1. CdMg2S2O [Cm]: DFT (r2SCAN) volume 19.4 Å³/atom
2. MgSb2O6 [C2/m, #12]: DFT (PBEsol) bulk modulus K 103 GPa